Task: estimate the HSE06+D3 result for AgI [P3̄m1, trigonal].
Answer: calculated E_gap 2.6 eV
When AgI (cubic) is measured, the band gap is 2.8 eV.

Q: What does DSH give for Na3AsS4 [Pmn21]?
A: The calculated E_gap is 4.9 eV.